DFT results

sodium tetraselenophosphate (Pmn2$_1$)
functional: HSE06
remark: without LO-TO splitting
highest phonon wavenumber at q = 0 (without LO–TO splitting): 456 1/cm

W4S3Se5 (P3m1), -1.2% biaxial strain in the (0001) plane
functional: PET-OMAD-S+D3(BJ) (machine-learned potential)
remark: without LO-TO splitting
highest phonon wavenumber at q = 0 (without LO–TO splitting): 426 1/cm

elpasolite AlLiK$_2$H$_6$, (001) biaxial strain, ε = +0.8%
functional: PBEsol
remark: without LO-TO splitting
highest phonon wavenumber at q = 0 (without LO–TO splitting): 1469 1/cm

Hf3AgCu2 (P4/mmm)
functional: SevenNet-l3i5 (machine-learned potential)
remark: without LO-TO splitting
highest phonon wavenumber at q = 0 (without LO–TO splitting): 138 1/cm

delafossite YCuO2 (R-3m), -2% biaxial strain in the (11-20) plane
functional: r2SCAN
remark: without LO-TO splitting
highest phonon wavenumber at q = 0 (without LO–TO splitting): 711 1/cm

AlGaP$_2$ (R3m)
functional: HSE12s
remark: without LO-TO splitting
highest phonon wavenumber at q = 0 (without LO–TO splitting): 465 1/cm

In2Al3N5 (R3m)
functional: r²SCAN+D3(BJ)
remark: without LO-TO splitting
highest phonon wavenumber at q = 0 (without LO–TO splitting): 856 1/cm

AlS (P63/mmc), on the lattice of GaS
functional: rVV10
remark: without LO-TO splitting
highest phonon wavenumber at q = 0 (without LO–TO splitting): 475 1/cm

WLiCs$_2$F$_6$ (Fm$\bar{3}$m)
functional: PBEsol
remark: without LO-TO splitting
highest phonon wavenumber at q = 0 (without LO–TO splitting): 498 1/cm

InBiO2 (P63/mmc)
functional: HSE06
remark: without LO-TO splitting
highest phonon wavenumber at q = 0 (without LO–TO splitting): 544 1/cm

ZrY$_2$P$_3$ (I4/mmm), (001) biaxial strain, ε = +0.5%
functional: PET-OMat-S (machine-learned potential)
remark: without LO-TO splitting
highest phonon wavenumber at q = 0 (without LO–TO splitting): 325 1/cm

In$_2$Al$_2$AsBi$_3$ (P3m1), in the In$_2$Al$_2$AsSb$_3$ lattice
functional: r2SCAN
remark: without LO-TO splitting
highest phonon wavenumber at q = 0 (without LO–TO splitting): 362 1/cm